Simulation summary

Ba2CuN2 (I4/mmm) | r²SCAN+rVV10 | ΔHf: -0.52 eV atom⁻¹
LiAlS2 (P-4m2) | r2SCAN | ΔHf: -1.45 eV atom⁻¹
CoNiCuGa3 (P2/m) | r2SCAN | ΔHf: -0.23 eV atom⁻¹
Nb9O21(PO4) (C2) | r²SCANh | ΔHf: -2.87 eV atom⁻¹
CsGaSiO4 (Pna21) | r2SCAN | ΔHf: -2.57 eV atom⁻¹
SbF3 (Cmc21) | r2SCAN | ΔHf: -2.43 eV atom⁻¹ [experiment: SbF3 (Ama2): formation enthalpy -217.2 kcal/mol (298 K)]
K2PdH4 (I4/mmm) | r2SCAN | ΔHf: -0.36 eV atom⁻¹
Lu2CI2 (P-3m1) | r²SCAN+D4 | ΔHf: -1.17 eV atom⁻¹